Formula  Case  Theory  Remark  Reaction energy (electronic) [eV]  Free energy of reaction, ΔGr, at 200 °C and a partial pressure of 1 bar for each gas [eV]  Free energy of reaction, ΔGr, at 300 °C and a partial pressure of 1 bar for each gas [eV]  Free energy of reaction, ΔGr, at 400 °C and a partial pressure of 1 bar for each gas [eV]
reaction of MoO2I2 gas with 3 CH3OH gas to form solid molybdenum, 3 HCHO(g), 2 H2O(g) and 2 HI(g)  -  optB88-vdW//rev-vdW-DF2  this method missed its lab check, putting depositions too far uphill  4.25  1.84  1.44  1.04
the reaction Ru(acac)3(g) + 3 chd(g) → Ru(s) + 9/2 cyclo[CH2CH2CH2CH2CHCH](g) + 6 CO(g)  acac: acetylacetonate, chd: 1,3-cyclohexadiene  r²SCAN+rVV10//rev-vdW-DF2  this method missed its lab check, putting depositions too far uphill  3.92  -0.99  -1.94  -2.86
reaction Rh(CH2CHCH2)(CO)2(g) + 2 N2O(g) → Rh(s) + CO2(g) + C2H2(g) + 2 CO(g) + 3/2 H2(g) + 2 N2(g)  -  optB88-vdW//rev-vdW-DF2  this method missed its lab check, putting depositions too far uphill  -1.37  -4.81  -5.42  -6.03